Simulation summary

Within PBEsol, a neutral P-on-Ga antisite (next to 3 As and 1 P) in InGa5P3As3 [Pmm2] (24-atom cell) is found to have a calculated HOMO-LUMO energy gap ΔE$_{HL}$ of 0.000 eV. Neutral Ni on the Cr site in CrNi$_2$ [I4/mmm, tetragonal] (cell size N$_{atoms}$ = 27) was studied in r2SCAN, where its average nearest-neighbor outward relaxation at the defect site equals 0.013 angstrom and its maximum displacement of a host atom from its unrelaxed position equals 0.049 angstrom. Within LDA, a (11$\bar{2}$0)-oriented surface of ordered AlP$_{0.5}$As$_{0.5}$ [P$\bar{6}$m2, hexagonal] (5.5 Å thick layer) (remark: doubtful) is found to have a DOS within ~0.2 eV of E$_F$ of 0.201 states/eV per atom. Within HSE06, a sheet of HfTe5 (remark: doubtful) is found to have a calculated largest eigenvalue gap in the neighborhood of the Fermi level of 0.837 eV and a calculated HOMO-LUMO energy gap ΔE$_{HL}$ of 0.837 eV. A (11$\bar{2}$0)-oriented surface of Ag$_4$Al$_3$ [R3m, rhombohedral] (5.8 Å thick layer) was studied in EAM (force field), where its surface energy equals 1.1 J m-2. A Pt-for-Pd substitution in SrPdIn [Pnma, orthorhombic] (substitution level 1/8) was studied in rev-vdW-DF2 (remark: doubtful: it includes the strain energy of another functional's geometry), where its substitutional energy equals -0.4 eV. Within PET-MAD-S 1.6 (machine-learned potential), a neutral Pd vacancy in V3PdCu [I4mm] (25-atom cell, from the pure elements) is found to have a defect formation enthalpy ΔH$_f$ of 2.0 eV. BiVO$_4$ [C2, monoclinic] was studied in HSE06, where its calculated direct gap E$_g$,dir equals 4.485 eV.